1. Pd₂O₃ (C2/m): r2SCAN calculated VBM–CBM gap 0.00 eV
2. Sr₅Pb₃F (I4/mcm): r2SCAN formation energy per atom -1.31 eV/atom